First-principles data

| compound | space group | case | theory | remark | result |
|---|---|---|---|---|---|
| Ge2TeS3 | C2 | -1% uniaxial strain along [010] | PET-OMat-S+D3(BJ) (machine-learned potential) | - | energy relative to the unstrained structure 0.179 meV/atom; uniaxial tensile stress (negative in compression) -0.220 GPa |
| Na4K2I5Cl | C2/m | +2.4% shear strain between [010] and [001] | r2SCAN | doubtful: the cell may not be fully relaxed | energy relative to the unstrained structure 0.510 meV/atom |
| Au | Fm-3m | -1.2% uniaxial strain along [110] | PET-OMat-S (machine-learned potential) | - | energy relative to the unstrained structure 0.111 meV/atom; uniaxial tensile stress (negative in compression) -0.222 GPa |
| Ir3Co4 | R3m | -2% uniaxial strain along [1-100] | PET-OMat-S (machine-learned potential) | - | energy relative to the unstrained structure 6.184 meV/atom; uniaxial tensile stress (negative in compression) -7.951 GPa |
| Zn2SiO4-V | - | +1.5% biaxial strain in the (001) plane | rigid-ion Morse (force field) | - | energy relative to the unstrained structure 4.036 meV/atom; mean in-plane stress (negative in compression) 4.364 GPa |
| In3Ga3P2As4 | P3m1 | +0.8% biaxial strain in the (11-20) plane | SG4 | - | energy relative to the unstrained structure 1.013 meV/atom; mean in-plane stress (negative in compression) 0.889 GPa |
| BaPb3 | R-3m | +0.75% uniaxial strain along [0001] | r2SCAN | doubtful | energy relative to the unstrained structure 0.318 meV/atom |
| NbAlMo6 | P4/mmm | +3% biaxial strain in the (001) plane | PET-OMat-S (machine-learned potential) | - | energy relative to the unstrained structure 25.53 meV/atom; mean in-plane stress (negative in compression) 8.362 GPa |
| rutile SnO2 | - | -0.8% uniaxial strain along [110] | rVV10 | - | energy relative to the unstrained structure 0.875 meV/atom; uniaxial tensile stress (negative in compression) -2.550 GPa |
| Y3GaSe4S2 | P1 | +2.4% biaxial strain in the (001) plane | PBEsol | - | energy relative to the unstrained structure 8.128 meV/atom; mean in-plane stress (negative in compression) 2.291 GPa |
| In3AlAs2Sb2 | P-4m2 | +2.4% uniaxial strain along [100] | MACE-MPA-0+D3(BJ) (machine-learned potential) | - | energy relative to the unstrained structure 2.871 meV/atom; uniaxial tensile stress (negative in compression) 1.291 GPa |
| In4Al3Sb2As5 | R3m | -2.4% biaxial strain in the (10-10) plane | r2SCAN | - | energy relative to the unstrained structure 11.67 meV/atom; mean in-plane stress (negative in compression) -2.877 GPa |
| Sc4PdPt2Ga | R-3m | +1.5% uniaxial strain along [0001], other dimensions held | SevenNet-0 (machine-learned potential) | - | energy relative to the unstrained structure 1.432 meV/atom; uniaxial tensile stress (negative in compression) 1.519 GPa |
| B20 PtAl | P213 | -2.4% uniaxial strain along [001], other dimensions held | PET-MAD-S 1.6 (machine-learned potential) | - | energy relative to the unstrained structure 7.497 meV/atom; uniaxial tensile stress (negative in compression) -7.088 GPa |
| Sn2Ge3Se5 | Immm | -1.5% biaxial strain in the (001) plane | PBEsol | - | energy relative to the unstrained structure 4.446 meV/atom; mean in-plane stress (negative in compression) -1.989 GPa |
| Si5C2Sn3 | Cm | +2% uniaxial strain along [010], other dimensions held | r2SCAN | doubtful: the k-mesh, or the interpolation on it, may be too coarse | energy relative to the unstrained structure 2.239 meV/atom; uniaxial tensile stress (negative in compression) 1.419 GPa |
| InPbSb | P63mc | +1.5% biaxial strain in the (0001) plane | PET-OMAD-S (machine-learned potential) | - | energy relative to the unstrained structure 1.682 meV/atom; mean in-plane stress (negative in compression) 0.586 GPa |
| LaPd2Al2 | P4/nmm | +0.5% biaxial strain in the (001) plane | PET-OMAD-S (machine-learned potential) | - | energy relative to the unstrained structure 0.264 meV/atom; mean in-plane stress (negative in compression) 0.437 GPa |
| HgPb3Se2Te2 | Cmmm | -2.4% biaxial strain in the (010) plane | PBEsol | doubtful | energy relative to the unstrained structure 16.01 meV/atom |
| YSc4Ir5 | P4/mmm | +1.6% biaxial strain in the (001) plane | BEEF-vdW | doubtful: the k-mesh, or the interpolation on it, may be too coarse | energy relative to the unstrained structure 7.450 meV/atom; mean in-plane stress (negative in compression) 3.687 GPa |
| Cd4Zn4Se7Te | P3m1 | +2.25% shear strain between [11-20] and [0001] | MACE-MPA-0+D3(BJ) (machine-learned potential) | - | energy relative to the unstrained structure 0.457 meV/atom; shear stress τ 0.243 GPa |
| zinc-blende CdTe | F-43m | +1.5% shear strain between [001] and [110] | LDA | - | energy relative to the unstrained structure 0.509 meV/atom; shear stress τ 0.332 GPa |
| K2BaPtO4 | I-4m2 | -2% biaxial strain in the (001) plane | SevenNet-0 (machine-learned potential) | - | energy relative to the unstrained structure 7.490 meV/atom; mean in-plane stress (negative in compression) -3.338 GPa |
| BaCu2Se2 | Pnma | +3% biaxial strain in the (001) plane | LDA | - | energy relative to the unstrained structure 13.12 meV/atom; mean in-plane stress (negative in compression) 3.275 GPa |
| Ga4PAsSb2 | Cm | +6.75% shear strain between [001] and [010] | r2SCAN | - | energy relative to the unstrained structure 15.11 meV/atom; shear stress τ 2.860 GPa |
| γ′-Ni3Al | Pm-3m | +2% biaxial strain in the (001) plane, other dimensions held | PET-OMat-S (machine-learned potential) | - | energy relative to the unstrained structure 10.37 meV/atom; mean in-plane stress (negative in compression) 7.120 GPa |
| Ba4SnGeBi4 | Cm | -1.2% biaxial strain in the (010) plane | r2SCAN | - | energy relative to the unstrained structure 2.279 meV/atom; mean in-plane stress (negative in compression) -0.700 GPa |
| Sr2Rh4NiP3 | P-4m2 | +2% biaxial strain in the (100) plane, other dimensions held | SevenNet-0 (machine-learned potential) | - | energy relative to the unstrained structure 11.01 meV/atom; mean in-plane stress (negative in compression) 4.891 GPa |
| LaZnHfAs3 | P21/m | -1.2% uniaxial strain along [001] | PET-MAD-S 1.6 (machine-learned potential) | - | energy relative to the unstrained structure 1.087 meV/atom; uniaxial tensile stress (negative in compression) -1.254 GPa |
| Pb3SSe2 | P-3m1 | +1.5% biaxial strain in the (0001) plane | PET-MAD-S 1.6 (machine-learned potential) | - | energy relative to the unstrained structure 2.397 meV/atom; mean in-plane stress (negative in compression) 0.896 GPa |
| CoPd2 | Immm | +2.25% biaxial strain in the (001) plane | SevenNet-0 (machine-learned potential) | - | energy relative to the unstrained structure 10.12 meV/atom; mean in-plane stress (negative in compression) 5.003 GPa |
| h-BN | - | -4.5% biaxial strain in the (0001) plane, other dimensions held | LDA | - | energy relative to the unstrained structure 145.3 meV/atom; mean in-plane stress (negative in compression) -65.34 GPa |